{"formula": "gas-phase dissociation GeHMe2Cl⁻ → GeHMeCl⁻ + CH3", "xc": "ωB97M-V//ωB97X-D3(BJ)", "remark": "not checked against measurements; the ion is at best metastable; a dipole-bound anion wouldn't show in this basis", "dissociation energy D_0 [eV]": 1.08}